Computed values

r²SCAN+rVV10 predicts that SiSe (Cmc21) has a modulus of rigidity of 21 GPa and a modulus of elasticity in tension of 51 GPa.
r2SCAN gives CsCo4As4 (Cmmm, no. 65) a modulus of rigidity of 22 GPa and a modulus of elasticity in tension of 54 GPa.